Calculated properties

HSE06 predicts that a (100) slab of Ag4Cu [P4/nmm] (film thickness 4.3 Å) has a DOS near E_F (about ±0.2 eV) of 0.257 states/eV per atom.

HSE06+D3(BJ) predicts that Pt_Ta (site 1 of 2) in 6R-tantalum diselenide (site fraction 1/8) has a DOS near E_F (about ±0.4 eV) of 0.403 states/eV per atom.

MS-PBEl predicts that a (100) slab of CuClI [P-1] (film thickness 16.2 Å) has a computed VBM–CBM gap of 0.00 eV.

PBEsol gives a (10-11) thin film of Ta6Mo (slab thickness ca. 8 Å, Miller indices {653} referred to the underlying cubic lattice) a computed VBM–CBM gap of 0.00 eV.